Computed values

formula	space group	system	method	remark	single-grain lattice thermal conductivity κ_l (a axis, 100 nm grain) [W/m-K]	lattice contribution to the thermal conductivity along b within one grain of size 100 nm [W/m-K]	lattice thermal conductivity along the c axis within a single 100 nm grain [W/m-K]
monoclinic ZnBeTe₂	Cm	temp. 300 K	r2SCAN+rVV10	-	5.2	8.3	6.3
orthorhombic CuMnHfSe₄	Imma	temp. 300 K	r2SCAN	metallic, and in good metals electrons carry most of the heat; the lattice part leaves out scattering by electrons, so may be too high	2.1	1.5	1.2
hexagonal BaCaAs₂	P6̄m2	temp. 600 K	r2SCAN+rVV10	-	1.6	1.6	1.7
trigonal BaCa₂Sb₂	P3̄m1	temp. 600 K	r2SCAN+rVV10	-	1.2	1.2	1.3
trigonal AgNiIrF₆	P3̄1c	temp. 600 K	r2SCAN+U	-	1.3	1.3	0.52
orthorhombic SnB₄S₇	Pmn2₁	temp. 600 K	r2SCAN	-	1.1	2.2	2.2
trigonal ZnMnTeO₆	P3̄1c	temp. 300 K	r2SCAN+U	-	6.5	6.5	3.6
orthorhombic BaZn₂As₂	Fddd	temp. 300 K	r2SCAN+rVV10	-	1.5	1.5	1.4
tetragonal CsPb	I4₁/acd	temp. 300 K	r2SCAN	-	0.16	0.16	0.17
triclinic GdRuO₄	P1̄	temp. 600 K	r2SCAN	-	1.9	2.3	1.3
orthorhombic CuGaTeSe	I2₁2₁2₁	temp. 300 K	r2SCAN+rVV10	-	3.5	3.6	3.2
orthorhombic TiOF₂	C222₁	temp. 600 K	r2SCAN+rVV10	-	2.5	1.5	3.9
monoclinic YIn₃S₆	P2₁/m	temp. 600 K	r2SCAN	-	0.84	1.1	0.58
double perovskite Sr₂HoNbO₆	-	temp. 600 K	r2SCAN	-	1.5	1.5	1.5
orthorhombic Rb₂MnS₂	Ibam	temp. 300 K	r2SCAN+rVV10	-	0.95	0.61	1.9
orthorhombic Ir₂S₃	Pbcn	temp. 300 K	r2SCAN	-	9.6	13	13
monoclinic LiGeTaO₅	P2₁/c	temp. 300 K	r2SCAN	-	5.3	2.7	5.1
rhombohedral Rh₂S₃	R3̄c	temp. 300 K	r2SCAN	-	12	12	12
triclinic CaZrGeO₅	P1̄	temp. 300 K	r2SCAN	-	2.2	2.5	2.4
tetragonal Mg₂GeS₄	I4̄2m	temp. 600 K	r2SCAN	-	2.2	2.2	2.8
hexagonal Al₅C₃N	P6₃/mmc	temp. 300 K	r2SCAN	-	12	12	8.8
orthorhombic SrLaON	Pmma	temp. 600 K	r2SCAN	-	5.0	2.7	2.7
triclinic NbO₂	P1̄	temp. 600 K	r2SCAN	metallic, and in good metals electrons carry most of the heat; the lattice part leaves out scattering by electrons, so may be too high	2.9	3.1	3.3
triclinic NiV₂O₆	-	temp. 300 K	r2SCAN+U	-	4.5	3.9	4.3
tetragonal CuGaSiSe₄	I4̄	temp. 300 K	r2SCAN	-	2.9	2.9	4.1
monoclinic Sr₆AlIr₂O₁₂	C2/m	temp. 600 K	r2SCAN	-	1.5	1.9	1.5
tetragonal RhSnSbO₆	P4₂nm	temp. 600 K	r2SCAN	-	9.0	9.0	11
orthorhombic BiIn₂SbO₈	Cmmm	temp. 300 K	r2SCAN	-	12	7.3	13
orthorhombic K₂Pd₃Se₄	Fddd	temp. 300 K	r2SCAN+rVV10	-	1.3	1.3	0.33
rhombohedral BaCaTe₂	R3̄m	temp. 300 K	r2SCAN+rVV10	-	3.1	3.1	3.5
rhombohedral SrLa₂ZrO₆	R3	temp. 600 K	r2SCAN	-	2.1	2.1	1.5
triclinic Mg₂MnSbO₆	P1	temp. 300 K	r2SCAN+U	-	7.2	6.8	7.4